r²SCAN with independent particles and HSE06's gap, at 589 nm predicts that cristobalite-type BPO4 in I-4 (gap: HSE06, wavelength: 589, thickness: 500) has a refractive index at 589 nm, if that lies below the direct gap of 1.58 and a birefringence at 589 nm, if that lies below the direct gap of 0.013. r²SCAN+rVV10 with independent particles and HSE06's gap, at 589 nm gives β-InCl in Cmcm (gap: HSE06, wavelength: 589, thickness: 500) a refractive index at 589 nm, if that lies below the direct gap of 2.47 and a birefringence at 589 nm, if that lies below the direct gap of 0.218. r²SCAN with independent particles and r²SCAN's gap, at 589 nm gives Sr₃WN₄ in P4̄2₁c, No. 114 (gap: own, wavelength: 589, thickness: 500) a refractive index at 589 nm, if that lies below the direct gap of 2.59 and a birefringence at 589 nm, if that lies below the direct gap of 0.072. r²SCAN with independent particles and HSE06's gap, at 589 nm predicts that RbKWO₄ in C2/m, No. 12 (gap: HSE06, wavelength: 589, thickness: 500) has a refractive index at 589 nm, if that lies below the direct gap of 1.73 and a birefringence at 589 nm, if that lies below the direct gap of 0.015. r²SCAN with independent particles and HSE06's gap, at 589 nm predicts that LiAlF₄ in Cccm, No. 66 (gap: HSE06, wavelength: 589, thickness: 500) has a refractive index at 589 nm, if that lies below the direct gap of 1.32 and a birefringence at 589 nm, if that lies below the direct gap of 0.005. r²SCAN with independent particles and r²SCAN's gap, at 589 nm predicts that CsTaF6 in R-3 (gap: own, wavelength: 589, thickness: 500) has a refractive index at 589 nm, if that lies below the direct gap of 1.56 and a birefringence at 589 nm, if that lies below the direct gap of 0.014. r²SCAN with independent particles and HSE06's gap, at 589 nm predicts that Zn(HCO₂)(OH) in Cc, No. 9 (gap: HSE06, wavelength: 589, thickness: 500) has a refractive index at 589 nm, if that lies below the direct gap of 1.63 and a birefringence at 589 nm, if that lies below the direct gap of 0.168. r²SCAN with independent particles and HSE06's gap, at 589 nm predicts that KP₂N₃F₂ in Pnc2, No. 30 (gap: HSE06, wavelength: 589, thickness: 500) has a refractive index at 589 nm, if that lies below the direct gap of 1.71 and a birefringence at 589 nm, if that lies below the direct gap of 0.156. r²SCAN+rVV10 with independent particles and HSE06's gap, at 589 nm predicts that CsBr₂Cl in P2/m, No. 10 (gap: HSE06, wavelength: 589, thickness: 500) has a refractive index at 589 nm, if that lies below the direct gap of 2.23 and a birefringence at 589 nm, if that lies below the direct gap of 0.968. r²SCAN+rVV10 with independent particles and r²SCAN+rVV10's gap, at 589 nm gives KScSe₂ in R3̄m, No. 166 (gap: own, wavelength: 589, thickness: 500) a refractive index at 589 nm, if that lies below the direct gap of 2.94 and a birefringence at 589 nm, if that lies below the direct gap of 0.473. r²SCAN with independent particles and HSE06's gap, at 589 nm gives Ca₃Ga₄MoO₁₂ in Ia3̄, No. 206 (gap: HSE06, wavelength: 589, thickness: 500) a refractive index at 589 nm, if that lies below the direct gap of 2.15 and a birefringence at 589 nm, if that lies below the direct gap of 0.000. r²SCAN with independent particles and HSE06's gap, at 589 nm gives Sc₂(CN₂)₃ in P6₃/mcm, No. 193 (gap: HSE06, wavelength: 589, thickness: 500) a refractive index at 589 nm, if that lies below the direct gap of 2.12 and a birefringence at 589 nm, if that lies below the direct gap of 0.948. r²SCAN with independent particles and HSE06's gap, at 589 nm predicts that Cs₃PO₄ in Imm2, No. 44 (gap: HSE06, wavelength: 589, thickness: 500) has a refractive index at 589 nm, if that lies below the direct gap of 1.67 and a birefringence at 589 nm, if that lies below the direct gap of 0.016. r²SCAN with independent particles and HSE06's gap, at 589 nm predicts that MgCl₂ in P3̄1m, No. 162 (gap: HSE06, wavelength: 589, thickness: 500) has a refractive index at 589 nm, if that lies below the direct gap of 1.77 and a birefringence at 589 nm, if that lies below the direct gap of 0.007. r²SCAN with independent particles and HSE06's gap, at 589 nm predicts that B3AsSe6 in Pa-3 (gap: HSE06, wavelength: 589, thickness: 500) has a refractive index at 589 nm, if that lies below the direct gap of 2.34 and a birefringence at 589 nm, if that lies below the direct gap of 0.000. r²SCAN with independent particles and HSE06's gap, at 589 nm gives CsGaO₂ in I4̄2d, No. 122 (gap: HSE06, wavelength: 589, thickness: 500) a refractive index at 589 nm, if that lies below the direct gap of 1.81 and a birefringence at 589 nm, if that lies below the direct gap of 0.015. r²SCAN+rVV10 with independent particles and HSE06's gap, at 589 nm gives S₃O₈ in P1, No. 1 (gap: HSE06, wavelength: 589, thickness: 500) a refractive index at 589 nm, if that lies below the direct gap of 1.66 and a birefringence at 589 nm, if that lies below the direct gap of 0.138. r²SCAN with independent particles and HSE06's gap, at 589 nm predicts that Rb₂TeI₄Cl₂ in I4/mmm, No. 139 (gap: HSE06, wavelength: 589, thickness: 500) has a refractive index at 589 nm, if that lies below the direct gap of 2.72 and a birefringence at 589 nm, if that lies below the direct gap of 0.843. r²SCAN with independent particles and HSE06's gap, at 589 nm gives CaC₄O₄ in C2/m, No. 12 (gap: HSE06, wavelength: 589, thickness: 500) a refractive index at 589 nm, if that lies below the direct gap of 1.87 and a birefringence at 589 nm, if that lies below the direct gap of 0.572. r²SCAN with independent particles and r²SCAN's gap, at 589 nm gives CaCd(SeCN)4 in P-1 (gap: own, wavelength: 589, thickness: 500) a refractive index at 589 nm, if that lies below the direct gap of 2.10 and a birefringence at 589 nm, if that lies below the direct gap of 0.684. r²SCAN with independent particles and HSE06's gap, at 589 nm predicts that antifluorite Li₂S (gap: HSE06, wavelength: 589, thickness: 500) has a refractive index at 589 nm, if that lies below the direct gap of 1.99 and a birefringence at 589 nm, if that lies below the direct gap of 0.000. r²SCAN+rVV10 with independent particles and HSE06's gap, at 589 nm predicts that InAl₂P₃ in Imm2, No. 44 (gap: HSE06, wavelength: 589, thickness: 500) has a refractive index at 589 nm, if that lies below the direct gap of 3.02 and a birefringence at 589 nm, if that lies below the direct gap of 0.033. r²SCAN with independent particles and HSE06's gap, at 589 nm gives SrHg(SCN)₄ in I222, No. 23 (gap: HSE06, wavelength: 589, thickness: 500) a refractive index at 589 nm, if that lies below the direct gap of 2.02 and a birefringence at 589 nm, if that lies below the direct gap of 0.600. r²SCAN+rVV10 with independent particles and HSE06's gap, at 589 nm predicts that Rb₂Ge₂O₅ in R32, No. 155 (gap: HSE06, wavelength: 589, thickness: 500) has a refractive index at 589 nm, if that lies below the direct gap of 1.61 and a birefringence at 589 nm, if that lies below the direct gap of 0.031. r²SCAN with independent particles and r²SCAN's gap, at 589 nm predicts that KTaN₂ in I4̄2d, No. 122 (gap: own, wavelength: 589, thickness: 500) has a refractive index at 589 nm, if that lies below the direct gap of 2.50 and a birefringence at 589 nm, if that lies below the direct gap of 0.037. r²SCAN with independent particles and HSE06's gap, at 589 nm gives Li₃Al₂Nb₃O₁₂ in R3, No. 146 (gap: HSE06, wavelength: 589, thickness: 500) a refractive index at 589 nm, if that lies below the direct gap of 2.16 and a birefringence at 589 nm, if that lies below the direct gap of 0.009. r²SCAN with independent particles and HSE06's gap, at 589 nm predicts that Cs₂HfF₆ in P3̄m1, No. 164 (gap: HSE06, wavelength: 589, thickness: 500) has a refractive index at 589 nm, if that lies below the direct gap of 1.52 and a birefringence at 589 nm, if that lies below the direct gap of 0.017. r²SCAN+rVV10 with independent particles and HSE06's gap, at 589 nm gives Cs₂LiAlCl₆ in Fm3̄m, No. 225 (gap: HSE06, wavelength: 589, thickness: 500) a refractive index at 589 nm, if that lies below the direct gap of 1.77 and a birefringence at 589 nm, if that lies below the direct gap of 0.000. r²SCAN with independent particles and r²SCAN's gap, at 589 nm gives Na₂HfF₆ in P3̄1m, No. 162 (gap: own, wavelength: 589, thickness: 500) a refractive index at 589 nm, if that lies below the direct gap of 1.47 and a birefringence at 589 nm, if that lies below the direct gap of 0.004. r²SCAN+rVV10 with independent particles and HSE06's gap, at 589 nm predicts that LiGaCl₄ in I4̄, No. 82 (gap: HSE06, wavelength: 589, thickness: 500) has a refractive index at 589 nm, if that lies below the direct gap of 1.69 and a birefringence at 589 nm, if that lies below the direct gap of 0.002. r²SCAN+rVV10 with independent particles and HSE06's gap, at 589 nm gives CaSiN₂ in Pna2₁, No. 33 (gap: HSE06, wavelength: 589, thickness: 500) a refractive index at 589 nm, if that lies below the direct gap of 2.11 and a birefringence at 589 nm, if that lies below the direct gap of 0.019.